With DFT-r2SCAN, we obtain for an added Al atom in a-Al₃O₃N (averaged over the lowest-energy site in each cell) (remark: not checked against measurements; a learned potential made the glass; a charge between them is left out, as it didn't stay on the guest) a transition level above valence band (+3/+1) of 2.37 eV.
With G0W0@r²SCAN + r²SCAN relaxation energies, we obtain for Pd on Si's site in GeSi3 (P-4m2) (an ordered alloy, on the 1c site with 4 Si neighbours at a mean 2.36 Å) (remark: less sure for a partly filled d or f shell; not converged with the cell's size; not checked against measurements) a transition level above valence band (+1/0) of 0.32 eV and a transition level above valence band (0/-1) of 0.72 eV.
With DFT-HSE06, we obtain for W substituting for In in In1 P1 (remark: spin-orbit coupling matters here, and is left out; less sure for a partly filled d or f shell) a transition level above valence band (+1/0) of 1.15 eV and a transition level below conduction band (+1/0) of 0.26 eV.
Calculations on Er substituting for Si in sinoite (Si₂ON₂) with DD-RSH-CAM (remark: the carriers may be the host's own; a charge may not be stable; the host's gap may be too wide; this method missed its lab check; 4f levels left out) yield a transition level above valence band (+3/0) of 1.49 eV and a transition level below conduction band (+3/0) of 6.62 eV.
Calculations on Tc substituting for Mg in Mg1 O1 (ground-state configuration in each charge state) with DD-r²SCAN (remark: not checked against measurements) yield a transition level above valence band (+1/0) of 5.25 eV, a pressure coefficient of the transition level's height above the valence band (+1/0) of 1 meV/GPa and a pressure coefficient of the transition level's depth below the conduction band (+1/0) of 63 meV/GPa.
With DFT-HSE06, we obtain for an interstitial Si atom in Te1 Zn1 (remark: a lower state may be missing; spin-orbit coupling matters here, and is left out; this method missed its lab check) a transition level above valence band (+2/0) of 1.20 eV and a transition level below conduction band (+2/0) of 1.13 eV.
With PBEsol on r²SCAN geometries, we obtain for an extra Ir atom in fluorosilicate glass (SiOF) with 7% F (mean over cells' lowest sites) (remark: not checked against measurements; the glass is a bond-switching model) a transition level above valence band (0/-1) of 3.62 eV.
With DD-r²SCAN, we obtain for an interstitial As atom in Si (spin magnetic moments of 0 and 1 μB in charge states +1 and 0, respectively) a transition level above valence band (+1/0) of 0.29 eV and a transition level below conduction band (+1/0) of 0.86 eV.